Compound & Space group & Theory & Unscreened free-carrier plasma energy ħω_p [eV] & Lowest plasmon frequency [eV] & Plasmonic FOM (−Re ε/Im ε) at 633 nm & Opaque-surface solar absorptance α$_{sol}$ [%] & Luminous transmittance of a 10 nm thick film [%] & Interband ε$_2$ averaged over 800–2500 nm \\
\hline
RhCuZnIn & F-43m & r²SCAN & 7.51 & 12.53 & 0.59 & 32 & 47 & 9.0 \\